We ran PET-OMat-S (machine-learned potential) on Lu_i^0 in monoclinic YLuTa2O8 in C2, No. 5 (24-atom cell, from the pure elements) and found that its formation energy is 3.22 eV.

We ran WC on Al_i^0 in WZ aluminium arsenide (48-atom cell, As-rich) (remark: doubtful: it includes the strain energy of another functional's geometry) and found that its formation energy is 4.16 eV.

We ran LDA on Sn_Ge^0 (site 4 of 4) in monoclinic SnGe3S2Se2 in Pm, No. 6 (32-atom cell, from the pure elements) (remark: doubtful: it includes the strain energy of another functional's geometry) and found that its formation energy is -0.55 eV.

When V_N^0 (site 3 of 3) in monoclinic Hf3Zr2N5 in C2/m, No. 12 (30-atom cell, from the pure elements) is calculated with PBEsol (remark: doubtful), the formation energy is 3.73 eV.

When Ti_i^0 in trigonal TiSi3C4 in P3m1, No. 156 (32-atom cell, from the pure elements) is calculated with LDA (remark: doubtful: it includes the strain energy of another functional's geometry), the formation energy is 2.82 eV.

We ran PBEsol on a neutral N vacancy (next to 1 Ga and 3 In) in GaInN2 in P3m1 (36-atom cell, from the pure elements) and found that its formation energy is 1.55 eV.

We ran PBE on V_N^0 (4-fold site) in monoclinic GaB2N2As in Cm, No. 8 (36-atom cell, from the pure elements) (remark: doubtful: it includes the strain energy of another functional's geometry) and found that its formation energy is 3.44 eV.

We ran WC on Cd_Zn^0 in tetragonal CdZnSe2 in P-4m2, No. 115 (under +3% of biaxial strain in the (001) plane, 32-atom cell, from the pure elements) (remark: doubtful: it includes the strain energy of another functional's geometry) and found that its formation energy is 0.04 eV.